Simulation summary

| compound | space group | functional | real dielectric function ε1(633 nm) | imaginary permittivity ε″ at 633 nm |
|---|---|---|---|---|
| orthorhombic cesium gallium tin telluride (CsGaSnTe3) | Cmcm | r2SCAN+rVV10 | 13 | 5.2 |
| cubic Sr-Pd-Au compound SrPdAu4 | F-43m | r2SCAN | -10 | 13 |
| VWPd6 | P-6m2 | r2SCAN | 1.5 | 33 |
| orthorhombic Y-Ni-Al compound Y2Ni4Al5 | Fmmm | r2SCAN | 0.57 | 17 |